Within r²SCAN, Ho2O2Se (P-3m1) is found to have a K/G of 1.75, a speed of sound (longitudinal) of 5.04 km s⁻¹, a transverse sound velocity of 2.87 km s⁻¹, a Debye-averaged speed of sound of 3.19 km s⁻¹, a θ_D of 370 K and a lower limit of lattice thermal conductivity of 0.91 W/(m·K).